Crystal  Symmetry  System  Method  Remark  Result
fluorinated α-Al₂O₃(0001) with 10.2 F/nm²  -  reaction Al* + F* + Al(CH3)3(g) → Al(CH3)* + AlF(CH3)2(g) at a top Al atom (originally bonded to 3 F and 3 O), in a rebuilt form of the surface, 1.37 nm² cell  r²SCAN+rVV10  not checked against measurements; a state may be metastable; the surface has many rebuilt forms, and lower ones may exist  energy of reaction for ligand uptake -0.12 eV
Si2N2O  Cmc21  Al on Si's site next to Al on Si's site, charge -1, spin 1/2, about C1 symmetry, nucleus: O with 1 Si at 1.59 Å and 1 Al at 1.70 Å, 2.81 Å from the atom with the most spin  r²SCAN on HSE06 geometries  -  ¹⁷O NQCC -3.11 MHz; net unpaired spin inside the atomic Voronoi polyhedron 0.018 electrons
an O vacancy with added 2 H near the interface of Al2O3 on 4H-SiC(0001)  -  0.8 Å into the amorphous Al2O3 from interface 1, the Si face, (0001), of 4H-SiC against Al2O3  HISS  one site in one model; a lower structure may be missing; not checked against measurements  −ΔE for the capture of 2 free H atoms, with q = +2 before and after capture 5.96 eV
the aqueous cleavage of the Ge-H bond of Ge(GeH3)3-H (a cluster model of germanium) by HF with H3O⁺  -  3 further explicit waters, etchant at 1 mol/L, its parts already together, direct path with no adduct  r²SCAN-D4/SMD//B3LYP-D4  this method missed its lab check; the change with temperature is unreliable; ωB97M-V's barriers for Ge and SiGe are far above those from measured etch rates  log10 of the Eyring rate constant per bond (s⁻¹) at 80 °C and 1 M preassociated etchant -6.9